DFT results

Ni2Pt (Cmcm, no. 63) by DFT-r2SCAN -> enthalpy of formation -0.10 eV per atom
Li3FeO4 (I-43m) by r²SCAN+U -> enthalpy of formation -1.80 eV per atom
LaNi2P2 (I4/mmm, no. 139) by DFT-r2SCAN -> enthalpy of formation -1.05 eV per atom
Al7K2P9Zn2 (Imm2, no. 44) by r²SCAN+rVV10 -> mean atomic volume 21.5 Å³ per atom
GdAg4Ir3(SO4)8 (C2/m), (111) surface by DFT-r2SCAN (remark: perhaps lowered by a distortion) -> specific surface energy 0.61 J/m²
F24P8PtRu (Cmm2, no. 35) by HSE06+D3 -> mean atomic volume 16.5 Å³ per atom
Cu3Cd2Ga (R-3m) by DFT-r2SCAN -> G 57 GPa, E 147 GPa
AlCd2Pt5Si7 (R3m, no. 160) by DFT-r2SCAN -> K0 141 GPa
As4Ga2SnZn (I-42m, no. 121) by DFT-r2SCAN -> K0 67 GPa
Hf2IrRe (P4/mmm, no. 123) by DFT-r2SCAN -> enthalpy of formation -0.79 eV per atom
Sc7Ta2N7 (I4/mmm) by DFT-r2SCAN -> ρ 6.47 g/cc, E_compound − E_competing phases 70 meV atom⁻¹, crystal binding energy relative to isolated atoms 6.69 eV per atom, total density of states (TDOS) at EF 0.31 per eV per atom
Ga2HfS4 (P3m1, no. 156) by r²SCAN+rVV10 -> enthalpy of formation -1.21 eV per atom